With r2SCAN, we obtain for a (001) film of LaBiO4 (about 10 Å thick (on the ordered crystal's own axes), with Se for the outermost O) a calculated minimum vertical band gap of 0.544 eV.